According to r²SCAN+rVV10, C (Immm, No. 71) has a bulk modulus of 47 GPa. Experiment gives C (diamond) a bulk modulus of 443 GPa (isothermal). According to r²SCAN, Y6ZnBi2 (P-62m) has a bulk modulus of 57 GPa. At the r²SCAN+U level, CaCo3V4O12 (P1, No. 1) shows a bulk modulus of 211 GPa. At the r²SCAN level, Sm3Pt8Ge3 (C2/m, No. 12) shows a bulk modulus of 143 GPa.